Crystal	Symmetry	Case	Functional	Distance from the Ta atom to its nearest neighbour, As (charge +2) [Å]	Displacement of the Ta atom from the lattice site (charge +2) [Å]	Distance from the Ta atom to its nearest neighbour, As (charge +1) [Å]	Displacement of the Ta atom from the lattice site (charge +1) [Å]	Distance from the Ta atom to its nearest neighbour, As (charge 0) [Å]	Displacement of the Ta atom from the lattice site (charge 0) [Å]
ordered Ga0.875Al0.125As	F-43m, No. 216	tantalum on the gallium site, ordered alloy, Wyckoff position 4a, coordinated by 4 As at an average distance of 2.46 Å	DFT-HSE06	2.48	0.07	2.50	0.05	2.51	0.01